the gas-phase dissociative electron attachment e⁻ + SeCl(NEt2) → SeCl + NEt2⁻ / CCSD(T)//ωB97X-D3(BJ) (remark: not checked against measurements) / thermodynamic threshold (T = 0 K): 1.65 eV
a-In–Ga–Zn–O with cation ratio In:Ga:Zn = 2:1:2, O atom (bonded to 1 In and 3 Zn; 3.97 Å from the defect) at an O vacancy holding one H (charge -1; as H on metal; the missing O was bonded to 3 In and 1 Ga; nearest metals Ga at 1.8 Å, In at 2.2 Å, In at 2.4 Å, In at 2.5 Å and Ga at 3.4 Å) / HSE06 on r²SCAN geometries (remark: such values missed their lab check; a learned potential made the glass; it may ionize in a larger cell; metals trap two of the electrons, and in HSE06 such forms are almost never as stable as charge +1) / NQCC C_Q for ¹⁷O: 1.28 MHz
DB_Si (back-bonded to 1 Ge + 1 O + 1 Si) in the near-interface region of SiO₂/Si₀.₅Ge₀.₅(001) with Si₀.₅Ge₀.₅ strained in plane to Si, 0.7 Å into the Si0.5Ge0.5 from interface 2, total charge 0, reaction: Si-H + HF → Si-F + H2 / r²SCAN+rVV10 (remark: one path at one site in one model; not checked against measurements) / reactant-state energy measured from the neutral passivated site and a gas-phase HF molecule at infinite separation: -0.17 eV / transition-state energy relative to the isolated neutral passivated site and gas-phase HF: 1.02 eV / ΔE of reaction, isolated reactants to isolated products: -1.18 eV
gas-phase dissociative ionization e⁻ + Co(NH2)(cod) → Co(NH2)⁺ + cod + 2 e⁻, cod: 1,5-cyclooctadiene / ωB97M-V//ωB97X-D3(BJ) (remark: not checked against measurements) / thermodynamic threshold (T = 0 K): 9.17 eV
zinc-blende GaP in F-43m, N on P's site next to a vacancy of P, charge 0, spin 1/2, about C1 symmetry, nucleus: P with 4 Ga at 2.35 to 2.45 Å, 2.45 Å from the atom with the most spin / r²SCAN on HSE06 geometries (remark: this charge is never the stable one) / Voronoi spin population of the atom: 0.063 electrons
indium gallium zinc oxide in P2/m, no. 10, F–Al defect pair (Fᵢ–Al_Ga), cation-ordered cell, M = 3 μB at charge +2, M = 2 μB at charge +1 / DD-r²SCAN (remark: the same atoms are lower as another defect; such values missed their lab check) / effective vibrational quantum ħΩ at charge +2 along the generalized coordinate Q between charge states +2 and +1: 24 meV / energy released on relaxing charge state +1 from the equilibrium geometry of charge state +2 to its own: 1.48 eV / S (q = +1, from the q = +2 geometry): 44 / effective vibrational quantum ħΩ at charge +1 along the generalized coordinate Q between charge states +2 and +1: 30 meV / emission FWHM at 0 K for electron capture in charge state +2: 0.51 eV
GaN:Sr,Zr (12.5 and 12.5 cat%, respectively), layered hexagonal structure with the layers fixed flat, fully relaxed, single Ga₃₆Sr₆Zr₆N₄₈ SQS / r²SCAN+rVV10 / N effective coordination number: 3.3 / mean bond distance of N to its bonded neighbours: 1.995 Å
diamond cubic elemental silicon in Fd3̄m, no. 227, Pt–Bi defect pair (PtSi–BiSi), total magnetization (μB): 0 for q = +1, 1 for q = 0 / HSE06 (remark: the spin is unsure) / ΔQ (+1/0): 8.28 amu^½ Å / maximum atomic displacement between charge states +1 and 0: 0.39 Å
near-interface interstitial O atom in the SiO₂-on-GaN(11̄00) stack, in SiO₂ (amorphous), d = 0.7 Å from interface 1, bonded neighbours 2 Ga + 1 Si and 1 Ga + 1 Si in charge states +2 and -2, respectively / HSE06 (remark: one site in one model; includes a wider rearrangement of the stack; the defect moves or rebonds away from this site; this method missed its lab check; includes rebonding) / vertical CTL from q = +2 to q = +1 with respect to the GaN VBM: 2.32 eV / reorganization energy in the final charge state, q = +2 → +1: 1.35 eV / vertical CTL from q = +1 to q = +2 with respect to the GaN VBM: -0.14 eV / reorganization energy in the final charge state, q = +1 → +2: 1.11 eV / ΔQ (+2/+1): 4.5 amu^½ Å
cubic SrTiO3 (Pm-3m) with Hf on 6.25% of the Ti sites (1.0×10²¹ cm⁻³), periodic array of neutral dopants, at the undoped r2SCAN lattice, no spin-orbit coupling / HSE06 on r²SCAN geometries (remark: not checked against measurements; forms that distort the whole host were lower) / ratio of doped to pristine conduction band velocity where E_F would lie with one electron per dopant, corrected for the array's zone folding: 1 / Bloch character of the unfolded conduction band at the filling level for one electron per dopant atom: 82 % / Hf-derived fraction of the conduction band (CB) at the nominal Fermi level for one electron per impurity: 1.3 % / pre-doping CB weight on the replaced atom at E_F for 1 e⁻ per dopant: 6.1 %
OH(a) → H(a) + O(a) dissociation step on the Al-terminated NiAl(100) facet / r²SCAN+rVV10//rev-vdW-DF2 (remark: the same calculation in rev-vdW-DF2 missed its lab check) / activation energy from the adsorbed reactant: 0.86 eV
Ar grain-boundary diffusion in fcc Rh along the Σ5 (210)[001] symmetric tilt boundary / RPBE (remark: the same calculation in r2SCAN missed its lab check) / vacancy-mediated migration barrier of substitutional Ar on Rh sites along [001], as an Ar–vacancy pair: 2.03 eV / vacancy-mediated migration barrier of substitutional Ar on Rh sites along [12̄0], as an Ar–vacancy pair: 2.59 eV / activation energy for migration of the Ar interstitial or interstitialcy along [001]: 1.26 eV
fluorinated (110) face of rutile-phase SnO₂ carrying 4.7 terminal and 4.7 bridging fluorine atoms per square nanometer, surface F atom (bonded to Sn, and to Mo of the adsorbate; level with the adsorbate-free surface's top heavy atom) beside reacted MoO2Cl2 (turned into Cl2FMoO2 (with F from the slab, on F and Sn)), θ = 0.78 nm⁻² / r²SCAN on r²SCAN+rVV10 geometries (remark: other products may be lower) / ground-state partial charge on F from Bader analysis: -0.73 e / Bader atomic charge q(F) in the core-hole final state, hole charge counted: -0.01 e
coherently strained Si₀.₅Ge₀.₅ on (001) silicon, Si atom (bonded to 2 Si at 2.33 to 2.35 Å and 2 Ge at 2.39 to 2.42 Å; 3.9 Å from the defect's centre; 4.8 Å into the Si0.5Ge0.5 from the interface) at a Si vacancy (charge 0; 7.7 Å into the Si0.5Ge0.5 from the interface) in a stack / HSE06 ΔSCF (remark: atoms' shifts narrowly missed their lab check; one small model of the interface; the frozen core made Si's shifts 12% too large in test molecules) / Si 2p core-level shift (CLS) from the mean binding energy inside the Si₀.₅Ge₀.₅ in the absence of the defect: -0.14 eV
fluorine interstitial defect in a-Ga-Zn-O, Ga/Zn = 1/2, site where it relaxes to a fluoride ion in the -1 charge state, d(F–Zn) = 2.04, 2.11, 2.14 Å, E_F = E_C, μ_F = ½E(F₂) / r²SCAN (remark: a learned potential made the glass; not checked against measurements; one site in one model) / E_f (q = -1): -3.46 eV
α-Al2O3 in R-3c, Ga on Al's site next to N on O's site, charge +4, C1 symmetry, local vibrational mode: the 2nd highest of 2, an asymmetric O-N-O stretch / PBEsol at r²SCAN's lattice (remark: its lab check passed, but had no case like this) / harmonic wavenumber ν̃: 927 1/cm
HfO2, recoiling Hf atom, monoclinic baddeleyite structure, axes a < b < c, β = 99°, bonded to 7 O, 192-atom cell at 0 K, kicked about 3° off the line of one of its bonds, towards that neighbour, 3° from pointing at a bonded neighbour, 112° from the c axis, on a line that passes 0.2 Å from the O atom 2.0 Å ahead, one trajectory after a recoil of 51.4 eV / PBEsol on r²SCAN geometries (remark: not checked against measurements) / highest potential energy of any trajectory frame, referenced to the ideal crystal: 31.66 eV
gallium zinc oxide (amorphous, 1 Ga per 1 Zn), O atom (bonded to 1 Ga and 2 Zn; 3.68 Å from the defect) at interstitial H (charge +1; as a hydroxyl; nearest metals Zn at 2.4 Å, Ga at 2.4 Å, Zn at 2.4 Å, Ga at 2.6 Å and Zn at 3.0 Å) / HSE06 on r²SCAN geometries (remark: such values missed their lab check; a learned potential made the glass) / NQCC C_Q for ¹⁷O: 5.56 MHz
iridium(IV) oxide in P4₂/mnm, no. 136, vacancy-assisted Au migration, on the Ir sublattice, in a pair with one Ir vacancy / r²SCAN (remark: not checked against measurements; a structure wasn't relaxed in its final electronic state; activation energies built on it missed their lab check) / migration energy in the (001) plane: 4.64 eV / upper bound on the 3D migration barrier: 4.89 eV / energy of the highest solute–vacancy exchange transition state above the lowest-energy solute–vacancy pair: 3.86 eV
bare W(110), ordered monolayer of the carboxylic acid C7HF5O2 (R-COOH → RCOO* + ½ H2, R = pentafluorophenyl), 2.83 molecules per nm², 1 per cell / BEEF-vdW on rev-vdW-DF2 geometries (remark: this kind of calculation missed its lab check; such changes were mostly too negative; a carboxylate has bent over, and binds through its carbon too) / work function shift ΔΦ on coating: 0.22 eV
RuAl(110) with 1.0 Cl per nm² on its terrace, etch step *Ru + *Cl → RuCl(g) (the Ru is an adatom, and takes Cl from the terrace), 1.00 nm² cell / rev-vdW-DF2//r²SCAN+rVV10 (remark: not checked against measurements; its electronic state is in doubt; r2SCAN+rVV10's magnetism here may be an artefact; the open-shell product is less sure) / E_rxn to the isolated products: 5.44 eV / desorption energy of the volatile product: 5.74 eV
bilayer of PtSSe (S-Pt-Se from the bottom) in AbC AbC stacking, stacking listed bottom to top, anions in uppercase / rev-vdW-DF2 with spin-orbit coupling (remark: not checked against measurements) / VBM relative to the vacuum level above (at 0.21 of the way from Γ to K): -4.901 eV / VBM weight on layer 1 from the bottom: 52 % / VBM weight on layer 2 from the bottom: 48 % / CB edge position (0.97 of the way from the zone centre to K) vs. top vacuum level: -4.462 eV / projected weight of the lowest-energy conduction band state on layer 1 from the bottom: 18 % / projected weight of the lowest-energy conduction band state on layer 2 from the bottom: 82 %
first intermediate in the aqueous cleavage of the Si-N bond of Si(OSiH3)3-NHSiH3 (a cluster model of silicon oxynitride) by H2PO4⁻, 3 further explicit waters, etchant at 1 mol/L, associative path; at this point: adduct / B3LYP-D4/C-PCM / distance between the central Si and the leaving N: 1.739 Å
aqueous oxidation of the SiHF-Si back bond at an edge site of an H-capped Si10 cluster modelling silicon (100), by peracetic acid with HF, extra explicit H2O: 3, etchant: 1 M and preassociated, oxidation: multistep / ωB97M-V/C-PCM//B3LYP-D4 (remark: this method missed its lab check; in ωB97M-V/SMD it lies below a neighboring minimum, so is no barrier from that side) / ΔG‡(TS1) vs. separated reactants (Si–O formation + H transfer, 25 °C): 55.4 kJ/mol